Formula & System & Functional & Remark & Result \\
\hline
bare W(110) & reaction C6H6N* + NH3 → aniline + NH2* at a full inhibitor layer of aniline (bound by aniline → C6H6N* + ½ H2; 2.7 per nm²), 1.48 nm² cell & r2SCAN+rVV10 & - & lower bound on the transition state's imaginary frequency 893 cm-1; zero-point correction to the transition-state energy (relative to the separated reactants) 0.02 eV \\
disordered RuO2 layer on Ru(0001), with 3.8 OH per nm² (a model of ruthenium's native oxide), carrying the product of O-H* + MoO2Br2 → O-MoO2Br* + HBr & H2 adsorbed, 1.57 nm² cell & r2SCAN+rVV10 & not checked against measurements; one patch of a glass that a learned potential made & molecular adsorption energy (negative if bound) -0.10 eV \\
AlN(0001), with NH2 on three in four of the top Al atoms and NH3 on the rest, carrying the product of Mo(C6H6)2 → Mo(C6H6)* + C6H6 & reaction Mo(C6H6)* + H2 → Mo(H2)* + C6H6 (with the co-reactant's H-H bond parted), 1.00 nm² cell, gas at 10 Pa & transition-state theory on r2SCAN+rVV10 & not checked against measurements; a lower path may exist; from a constrained structure, not a true saddle; its electronic state is in doubt; the polar slab has an unscreened field; the precursor's own reaction is doubtful; with estimated vibrations & log10 of the net rate per site in s⁻¹, ignoring competing reactions (150 °C) -10.5; log10 of the net rate per site in s⁻¹, ignoring competing reactions (250 °C) -7.7; log10 of the net rate per site in s⁻¹, ignoring competing reactions (350 °C) -5.8; log10 of the net rate per site in s⁻¹, ignoring competing reactions (450 °C) -4.5 \\
a-WO3 with 4.1 OH/nm² (W native oxide model) & reaction Ru(chd)(CO)3 → Ru(chd)(CO)2* + CO (Ru(chd)(CO)3 = tricarbonyl(1,3-cyclohexadiene)ruthenium), 1.46 nm² cell, gas at 10 Pa & transition-state theory on HSE06-D3(BJ)//r2SCAN+rVV10 & r2SCAN+rVV10 missed its lab check on sticking probabilities; a lower path may exist; one patch of a glass that a learned potential made & Arrhenius activation energy of the reaction from the adsorbed state (250 °C) 1.84 eV; log10 of the rate constant of the reaction from the adsorbed state in s⁻¹ (250 °C) -3.6; log10 of the reverse rate constant in s⁻¹ (250 °C) 6.6; log10 of the reaction probability per collision (250 °C) -13.4 \\